Simulation summary

We ran r²SCAN on FePtSi (Pnma) and found that its degree of spin polarisation of a current flowing in the best direction is 27 %, its max. AM spin splitting is 0.49 eV, its mean altermagnetic band splitting is 0.069 eV and its energy of the lowest non-altermagnetic order relative to the lowest altermagnetic order is 2.2 meV per magnetic atom. We ran r²SCAN+U on PbCu2O3 (C2/c) (remark: not an altermagnet) and found that its degree of spin polarisation of a current flowing in the best direction is 0.00 %, its max. AM spin splitting is 0.00 eV and its mean altermagnetic band splitting is 0.000 eV. We ran r²SCAN on Fe2ZrO4 (I-4) (remark: not an altermagnet) and found that its degree of spin polarisation of a current flowing in the best direction is 0.00 %, its max. AM spin splitting is 0.00 eV and its mean altermagnetic band splitting is 0.000 eV. We ran r²SCAN+U on Cr2Nb3O10 (P42/mnm) and found that its degree of spin polarisation of a current flowing in the best direction is 0.00 %, its max. AM spin splitting is 0.00 eV, its mean altermagnetic band splitting is 0.000 eV and its energy of the lowest non-altermagnetic order relative to the lowest altermagnetic order is -0.7 meV per magnetic atom. We ran r²SCAN on NbCoAl (Imma) and found that its degree of spin polarisation of a current flowing in the best direction is 0.00 %, its max. AM spin splitting is 0.00 eV, its mean altermagnetic band splitting is 0.000 eV and its energy of the lowest non-altermagnetic order relative to the lowest altermagnetic order is -158.4 meV per magnetic atom. When Ti4O7 (P1) is calculated with r²SCAN+U (remark: not an altermagnet), the degree of spin polarisation of a current flowing in the best direction is 0.00 %, the max. AM spin splitting is 0.00 eV and the mean altermagnetic band splitting is 0.000 eV. When BiV5O10 (P1) is calculated with r²SCAN+U (remark: not an altermagnet), the degree of spin polarisation of a current flowing in the best direction is 0.00 %, the max. AM spin splitting is 0.00 eV and the mean altermagnetic band splitting is 0.000 eV. We ran r²SCAN on YCo (R-3m) (remark: not an altermagnet) and found that its degree of spin polarisation of a current flowing in the best direction is 0.00 %, its max. AM spin splitting is 0.00 eV and its mean altermagnetic band splitting is 0.000 eV.